Calculated properties

Compound, System, Method, Remark, Quadrupole coupling C_Q of ⁷¹Ga [MHz]
amorphous InGaZnO4, "Ga atom (bonded to 5 O; 2.75 Å from the defect) at an O vacancy holding one H (charge -1; as H on metal; the missing O was bonded to 1 In, 1 Ga and 1 Zn; nearest metals In at 1.9 Å, Ga at 2.1 Å, Zn at 2.1 Å, Ga at 2.8 Å and Ga at 3.2 Å)", HSE06 on r2SCAN geometries, "such values missed their lab check; a learned potential made the glass; it may ionize in a larger cell; metals trap two of the electrons, and in HSE06 such forms are almost never as stable as charge +1", 19.5